r2SCAN+rVV10 gives ZrTiSe₃Te (Cm) a volume of 25.4 Å³/atom.

PET-OMat-S (machine-learned potential) predicts that Sc3As2S (P63/mmc) has a volume of 19.9 Å³/atom.

HSE12 predicts that the barium strontium antimonide Ba₂SrSb₂ (P3̄m1) has a volume of 42.7 Å³/atom.

HSE gives the magnesium mercury sulfide MgHg₂S₃ (Cc) an onset of strong absorption (10 per μm) of 3.090 eV, a reflectance at 589 nm of 18.96 %, a refractive index at 589 nm of 2.505, an extinction coefficient at 589 nm of 0.280, a refractive index at 193 nm of 2.279 and an extinction coefficient at 193 nm of 0.977.

r2SCAN-L predicts that the Cu-Sn compound Cu₇Sn (Fm3̄m) has a density of states within about 0.2 eV of the Fermi level of 0.292 states/eV per atom.

vdW-DF3-opt2 gives the barium strontium gold oxide Ba₃SrAu₂O (Cmmm) a calculated band gap of 0.00 eV.

Experimentally, unstrained As2Te3 (amorphous) has an optical gap of 0.82 eV (298 K, Tauc gap). SCAN+rVV10 gives beta-As₂Te₃ (R3̄m) (+1.6% [0001] uniaxial strain) a calculated band gap of 0.25 eV.

PET-OMAD-S (machine-learned potential) predicts that the Cu-Bi compound Cu₃Bi (I4/mmm) has a formation energy of 0.24 eV/atom.

PET-MAD-S 1.6 (machine-learned potential) gives the Au-Ag compound AuAg₈ (I4/mmm) a volume of 17.5 Å³/atom.

mBJ gives the strontium calcium telluride SrCa₅Te₆ (C2/m) (remark: doubtful) a mean electron effective mass of 0.42 m_e.

WC gives the cesium lead bromide CsPbBr₃ (P4/mbm) (under biaxial strain of +2.4% in the (001) plane) a calculated band gap of 1.77 eV.

DFT-LDA predicts that NaCaIrH6 (P42/mmc) has an energy relative to the F-43m order of 5.996 meV/atom.